Formula	Case	Method	Remark	Result
clean (2 × 1) Si(001) surface	band of the bend of SiH bonded to three Si (2 modes per cell) at the reacting site after the step SiH4(g) → SiH3* + H* (at the two atoms of one dimer (bare Si and bare Si)), slab model with a cell area of 2.4 nm²	GGA-PBEsol	not checked against measurements; the product may have lower forms; rough, from few k-points	in-plane infrared intensity Ix + Iy per cell 500 km/mol
OH-terminated amorphous SiO2 (4.1 OH nm⁻²)	band of the N-C stretch of CH3 bonded to N (mixed with the C-C stretch of CH3 bonded to C; the 3rd highest in wavenumber of 3 such; 2 modes per cell) at the reacting site after the step O-H* + Hf(NEtMe)4 → O-Hf(NEtMe)3* + HNEtMe, slab model with a cell area of 1.5 nm²	rev-vdW-DF2	not checked against measurements; one small patch, and a learned potential made the glass; the product may have lower forms	IIR per cell (E ⊥ surface) 68 km/mol